Simulation summary

Crystal; Space group; Case; Theory; Result
NbSbP2O10; P4mm; -0.8% biaxial strain in the (001) plane; GGA-PBEsol; total (electronic + ionic) dielectric constant 12
Ga2In2Se3Te; Cm; -; DFT-LDA; calculated band gap 0.2 eV